Relaxed structures from a DFT study of a Ga vacancy near the interface of Al2O3 on As-terminated In0.5Ga0.5As(001)

They can include metastable forms and reference structures, such as a clean host or a free molecule. Learned potentials proposed many of the starting structures, and made any amorphous part.

A periodic cell (Al116As112Ga47H8In48O162, charge -3), relaxed in HSE06:
493
Lattice="11.849 11.7451 0 -11.849 11.7451 0 -0.5169 -0.4714 31.2563" pbc="T T T"
As 4.155 4.713 0.193
As -10.907 12.479 0.224
As 0.943 12.485 0.219
As -3.909 13.808 0.231
As 7.939 13.804 0.232
As 4.146 16.448 0.188
As -3.722 7.734 0.265
As -3.724 19.476 0.272
As -1.189 4.828 0.39
H 5.259 5.743 0.377
As -1.198 16.574 0.394
H 5.246 17.482 0.377
As 0.675 6.498 0.498
As 0.666 18.242 0.501
As -8.385 9.352 0.628
As 3.471 9.359 0.629
As -2.238 9.684 0.643
As 9.607 9.682 0.651
In -0.038 2.753 1.576
In -6.064 8.716 1.56
In 5.786 8.71 1.573
Ga -9.184 11.475 1.625
Ga 2.662 11.479 1.615
In -0.049 14.496 1.569
In -6.126 14.679 1.696
In 5.729 14.683 1.687
Ga -3.318 11.74 1.759
Ga 8.538 11.739 1.773
Ga 2.634 5.709 1.911
Ga -2.839 5.922 1.864
In -0.151 8.601 1.9
Ga 2.628 17.45 1.901
Ga -2.846 17.663 1.876
In -0.151 20.35 1.905
As -7.733 13.056 3.025
As 4.125 13.055 3.024
As -4.46 4.401 3.115
As -1.761 13.132 3.114
As 10.098 13.128 3.12
As -4.47 16.151 3.124
As 4.195 7.185 3.189
As -4.601 10.168 3.203
As 7.251 10.164 3.215
As 4.189 18.925 3.174
As 1.428 4.107 3.3
As 1.4 10.136 3.299
As 1.415 15.855 3.298
As 1.395 21.877 3.311
As -1.705 7.272 3.515
As -1.71 19.022 3.52
Ga -3.167 14.562 4.612
Ga 8.707 14.575 4.611
In 5.7 5.696 4.726
Ga 2.802 8.637 4.694
In -0.26 11.611 4.678
In 11.614 11.634 4.707
In -6.188 11.66 4.66
In 5.667 11.661 4.664
Ga -8.999 14.466 4.732
Ga 2.85 14.467 4.7
In 5.724 17.463 4.697
Ga 2.811 20.375 4.691
In -0.12 5.635 4.793
Ga -3.196 8.743 4.777
Ga 8.652 8.742 4.802
In -0.131 17.384 4.795
As -7.721 10.141 6.137
As 1.419 13.029 6.14
As -4.546 13.112 6.101
As 7.335 13.094 6.097
As -1.798 4.212 6.182
As 4.17 4.203 6.201
As -4.559 7.216 6.172
As 1.46 7.179 6.173
As 4.138 10.149 6.156
As -1.807 10.18 6.21
As 10.051 10.184 6.216
As -10.416 13.027 6.166
As -1.83 15.978 6.178
As 4.181 15.952 6.174
As 1.446 18.925 6.184
As -4.572 18.959 6.18
Ga -3.148 5.748 7.62
In -0.184 8.639 7.62
In -6.124 8.711 7.646
Ga -3.196 11.65 7.62
In -0.184 14.515 7.614
Ga 2.799 17.452 7.63
In -0.077 2.86 7.683
Ga 2.696 5.643 7.682
In 5.706 8.676 7.684
Ga -8.985 11.624 7.699
Ga 2.762 11.575 7.654
Ga 8.707 11.67 7.655
In -6.176 14.416 7.73
In 5.781 14.516 7.662
Ga -3.21 17.472 7.659
In -0.171 20.419 7.656
As -4.502 4.278 9.113
As 4.129 7.147 9.085
As -1.781 7.188 9.112
As -10.44 10.147 9.118
As 1.405 10.107 9.116
As -4.529 10.182 9.111
As 7.338 10.171 9.096
As 4.157 13.05 9.116
As -1.801 13.083 9.085
As 10.126 13.082 9.087
As -4.586 16.017 9.117
As 1.4 16.005 9.083
As 4.138 18.936 9.083
As -1.811 18.951 9.098
As 1.594 4.108 9.217
As -7.889 13.181 9.232
Ga -3.07 2.816 10.542
In -0.123 5.618 10.451
In -0.206 11.602 10.545
In -6.191 11.679 10.502
Ga -3.181 14.561 10.544
Ga 2.771 8.579 10.567
Ga -3.151 8.702 10.554
Ga 8.694 8.709 10.597
In 5.767 11.601 10.62
Ga 2.78 14.548 10.553
In -0.234 17.452 10.561
In 5.715 17.483 10.57
Ga 2.768 20.397 10.563
In -0.094 -0.048 10.66
In 5.605 5.654 10.681
As -10.273 13.292 11.844
As 3.959 4.105 11.967
As 1.372 7.124 12.017
As -4.541 7.221 12.015
As 4.182 10.048 12.007
As -7.681 10.095 12.003
As 10.1 10.184 12.042
As -4.548 13.142 12.023
As 1.376 13.115 12
As 7.384 13.141 12.026
As 1.362 18.911 12.017
As -4.57 18.953 12
As -1.708 4.209 12.055
As -1.775 10.163 12.056
As -1.79 15.958 12.057
As 4.132 16 12.068
Ga 2.793 11.584 13.323
Ga -9.148 11.664 13.263
Ga -3.156 5.696 13.382
Ga -3.214 17.467 13.422
In -0.065 2.679 13.522
Ga 2.772 5.623 13.469
In -0.168 8.633 13.477
Ga -3.128 11.734 13.463
Ga 8.782 11.72 13.504
In 5.805 14.579 13.541
In -6.14 14.674 13.489
Ga 2.672 17.427 13.506
In -0.184 20.417 13.512
In 5.749 8.621 13.603
In -6.116 8.663 13.556
In -0.178 14.538 13.594
As -10.407 10.245 14.836
As 1.425 10.234 14.834
As -7.708 12.999 14.781
As 4.146 13.002 14.804
As -1.863 7.139 14.868
As -4.449 10.257 14.892
As 7.409 10.257 14.899
As -1.877 18.898 14.876
As -4.525 4.416 15.044
As 3.998 7.142 14.979
As 4.019 18.882 14.951
As -1.684 1.349 15.141
As 1.399 4.219 15.129
As -1.725 13.078 15.134
As 1.382 15.984 15.15
As -4.55 16.149 15.059
Ga -3.056 8.774 16.296
Ga 8.79 8.782 16.328
Ga -9.002 8.867 16.31
Ga 2.843 8.869 16.329
In -6.24 11.547 16.343
Ga -3.126 2.929 16.438
In -0.292 5.766 16.447
In 5.637 11.542 16.363
Ga -9.062 14.262 16.407
Ga 2.782 14.273 16.426
Ga -3.154 14.673 16.441
In -0.328 17.54 16.478
In 5.523 5.721 16.572
In -11.928 11.506 16.61
In -0.094 11.512 16.6
In 5.535 17.468 16.557
As -5.266 7.978 17.517
As 0.727 7.979 17.509
As 6.575 7.982 17.532
As 0.736 19.725 17.522
H -3.417 12.065 17.724
H 8.43 12.082 17.727
As -4.525 13.101 17.744
As 7.327 13.122 17.742
As -9.719 12.315 17.802
As 2.114 12.324 17.793
As -7.272 15.241 17.793
As 4.574 15.259 17.778
As -1.212 9.469 17.917
As -7.145 9.608 17.889
As 4.709 9.625 17.911
As -1.203 21.212 17.941
As -1.855 4.527 18.245
As -1.855 16.257 18.257
H 1.033 7.676 18.962
H 1.038 19.403 18.972
Al 3 3.962 19.436
Al 3.008 15.709 19.442
O 1.404 4.672 19.762
O -4.961 5.901 19.837
O -2.248 11.516 19.753
O 9.587 11.516 19.753
O 1.411 16.417 19.765
O -4.957 17.643 19.841
Al -0.174 3.755 19.858
Al -4.928 7.846 19.904
Al 6.922 7.841 19.914
Al -0.167 15.502 19.867
O -0.011 1.967 19.974
Al -3.204 5.714 19.971
O -0.002 13.714 19.981
Al -3.2 17.458 19.976
Al -10.286 12.799 20.082
Al 1.57 12.801 20.085
O -4.902 9.613 20.203
O 6.945 9.604 20.219
Al -4.374 13.487 20.157
Al 7.465 13.487 20.157
O -7.336 12.123 20.325
O 4.488 12.113 20.334
O -3.072 7.489 20.407
O -3.07 19.231 20.411
Al -1.455 1.058 20.5
O -2.724 2.338 20.528
Al -3.523 10.679 20.514
Al 8.315 10.679 20.52
Al -1.447 12.805 20.504
O -2.716 14.084 20.531
O 3.821 5.171 20.568
Al -6.241 10.823 20.573
Al 5.59 10.809 20.557
O 3.825 16.918 20.57
Al -7.333 13.749 20.71
Al 4.511 13.732 20.741
O -9.114 14.263 20.693
O 2.742 14.264 20.69
O 6.116 14.546 20.708
O -5.718 14.551 20.705
Al 5.481 5.743 20.876
Al -6.367 5.751 20.878
O -4.735 11.917 20.922
O 7.095 11.916 20.908
Al 2.133 5.846 21.046
Al 2.136 17.593 21.048
O -6.392 7.514 21.094
O 5.454 7.506 21.095
O -10.729 11.636 21.295
O 1.123 11.631 21.29
O 2.632 7.527 21.408
O 2.635 19.274 21.408
O -0.699 3.864 21.594
O -3.098 4.963 21.606
O 0.393 6.389 21.607
O -0.693 15.61 21.602
O -3.094 16.708 21.611
O 0.397 18.136 21.608
Al -2.015 8.258 21.66
Al -2.014 20.006 21.662
O -0.313 8.889 21.85
O -2.715 9.888 21.88
O 9.133 9.891 21.882
O -0.312 20.637 21.852
Al -2.51 3.326 22.015
Al -7.701 8.327 22
Al 4.146 8.32 22.001
O -7.119 10.045 21.997
O 4.724 10.038 21.996
Al -2.508 15.072 22.02
O -1.355 0.748 22.283
O -1.351 12.494 22.286
O -5.599 5.13 22.409
Al 1.081 7.854 22.387
Al 0.639 10.402 22.368
O -5.597 16.873 22.409
Al 1.083 19.604 22.385
Al 0.639 22.15 22.37
O 1.997 4.765 22.5
O -7.412 14.411 22.481
O 4.433 14.409 22.493
Al -5.654 15.07 22.455
Al 6.193 15.073 22.457
O 1.999 16.515 22.505
Al 0.2 4.982 22.628
Al 0.201 16.732 22.633
Al 2.719 3.183 22.666
O -4.04 14.303 22.665
O 7.806 14.303 22.661
Al 2.719 14.935 22.684
Al -3.917 5.896 22.916
Al -3.917 17.643 22.917
O -2.58 7.176 22.987
O -9.926 9.405 23.03
O 1.92 9.401 23.032
O -2.577 18.922 22.989
Al -2.114 10.872 23.215
Al 9.735 10.873 23.216
Al -0.422 1.856 23.318
O 1.25 2.434 23.283
Al -0.422 13.602 23.321
O 1.25 14.18 23.288
Al -7.053 10.986 23.559
Al 4.796 10.983 23.555
O -1.737 3.003 23.673
O -7.745 7.731 23.709
O 4.103 7.727 23.711
O -1.734 14.749 23.678
O -0.446 10.731 23.822
O -5.953 12.494 23.758
O 5.896 12.495 23.756
O -0.445 22.48 23.824
O -3.381 11.772 24.019
O 8.467 11.774 24.018
Al -4.377 13.234 24.024
Al 7.472 13.235 24.023
O 1.243 7.297 24.083
O -8.308 12.265 24.101
O 3.542 12.264 24.102
O 1.242 19.048 24.082
O -4.763 7.04 24.243
O -4.762 18.788 24.241
O -0.398 5.172 24.314
O -5.724 14.899 24.312
O 6.125 14.901 24.313
O -0.397 16.922 24.318
O -3.523 4.859 24.383
O -5.723 10.005 24.356
O 6.127 10.006 24.354
Al -7.212 13.697 24.418
Al 4.637 13.694 24.422
O -3.522 16.606 24.385
O -2.808 9.438 24.521
O 9.043 9.44 24.522
O 3.23 3.295 24.593
Al -3.047 7.718 24.623
Al -9.267 8.575 24.55
Al 2.581 8.571 24.551
O 3.228 15.041 24.598
Al -3.046 19.465 24.624
Al -6.464 7.183 24.777
Al 5.386 7.18 24.777
O -8.084 9.976 24.836
O 3.765 9.973 24.835
Al -1.882 4.29 24.895
Al -4.145 10.446 24.944
Al 7.704 10.447 24.943
Al -1.881 16.037 24.898
O -0.002 1.404 24.988
O -0.001 13.145 24.989
Al -5.17 4.646 25.088
Al -5.169 16.387 25.088
Al 1.552 2.399 25.177
Al 1.549 14.141 25.184
O 5.107 5.476 25.252
Al 0.828 6.082 25.313
O 5.104 17.223 25.251
Al 0.825 17.839 25.314
Al -11.967 11.474 25.393
Al -0.119 11.47 25.392
Al -8.821 11.457 25.656
Al 3.029 11.453 25.655
Al 3.595 4.606 25.79
O -3.95 13.415 25.813
O 7.899 13.416 25.812
Al 3.593 16.354 25.792
O 2.486 5.904 25.932
O -10.486 10.746 25.929
O 1.363 10.745 25.929
O 2.48 17.649 25.934
O -2.269 6.985 25.955
Al -6.535 9.847 25.975
Al 5.314 9.845 25.973
O -2.27 18.733 25.957
O 1.003 3.69 26.215
O -6.909 13.729 26.25
O 1 15.429 26.221
O -6.528 8.09 26.305
O 5.323 8.088 26.304
O 2.235 8.44 26.307
O 2.469 13.049 26.266
O -9.382 13.053 26.265
O 4.941 13.728 26.251
O 2.234 20.185 26.306
O -1.983 3.456 26.446
O -1.983 15.2 26.448
O -1.51 11.806 26.48
O 10.341 11.809 26.481
Al -2.328 1.675 26.608
O -4.745 10.244 26.58
O 7.105 10.242 26.579
Al -2.327 13.418 26.609
O -5.028 15.854 26.738
O 6.82 15.856 26.738
Al -5.297 14.092 26.752
Al 6.553 14.094 26.752
O 0.308 6.713 26.891
O -7.429 11.114 26.86
O 4.422 11.113 26.859
O 0.305 18.462 26.894
Al -1.249 7.548 27.237
Al -1.252 19.297 27.242
O -0.696 9.251 27.26
Al 1.146 9.557 27.333
O -0.697 20.999 27.263
Al 1.145 21.304 27.333
O 3.506 3.857 27.439
O 3.507 15.602 27.44
Al 2.152 6.985 27.465
Al -8.347 13.783 27.523
Al 3.502 13.783 27.523
Al 2.15 18.732 27.466
Al 1.122 3.663 27.955
Al -6.642 7.619 28.041
Al 5.208 7.618 28.04
Al -1.215 10.827 27.981
Al 10.636 10.83 27.983
Al 1.118 15.406 27.958
O 3.838 6.528 28.242
Al -4.156 10.018 28.242
Al 7.695 10.017 28.241
O 3.836 18.273 28.241
Al -2.15 3.712 28.309
Al -5.088 4.855 28.336
Al -2.151 15.456 28.31
Al -5.087 16.599 28.336
O -2.472 1.939 28.373
O -5.259 6.587 28.419
O 6.592 6.587 28.419
O -3.442 8.467 28.372
O 8.409 8.467 28.376
O -11.374 11.128 28.367
O 0.473 11.126 28.366
O -2.471 13.683 28.373
O -4.95 13.773 28.414
O 6.899 13.774 28.414
O 1.857 2.13 28.598
O 1.789 8.451 28.645
Al -7.094 11.222 28.625
Al 4.756 11.221 28.623
O 1.858 13.875 28.599
O 1.788 20.198 28.645
O -0.483 4.102 28.66
O -3.381 4.919 28.746
O 1.688 5.293 28.688
O -2.8 11.12 28.693
O 9.05 11.12 28.693
O -0.485 15.846 28.666
O -3.382 16.663 28.748
O 1.686 17.038 28.69
O -1.497 6.755 28.824
O -7.14 9.161 28.766
O 4.711 9.161 28.765
O -1.498 18.5 28.828
O -7.39 13.085 28.883
O 4.46 13.084 28.883
Al 3.62 4.891 28.966
O -5.3 11.172 28.989
O 6.55 11.173 28.987
Al 3.619 16.635 28.965
Al -3.401 6.865 29.101
Al -3.403 18.61 29.105
O -8.863 11.041 29.168
O 2.986 11.041 29.164
Al -3.857 12.551 29.198
Al 7.991 12.551 29.197
O -6.419 15.844 29.195
O 5.43 15.845 29.196
Al -10.288 12.206 29.345
Al 1.56 12.205 29.341
Al -0.083 5.722 29.352
Al -0.083 17.467 29.354
Al -8.78 9.282 29.578
Al 3.07 9.281 29.577
Al -6.179 14.103 29.692
Al 5.671 14.103 29.691
H -2.34 9.426 30.468
H -2.347 21.175 30.476
